Calculated properties

Within r²SCAN, BaHgO2 [P63/mmc] is found to have a static permittivity of 8.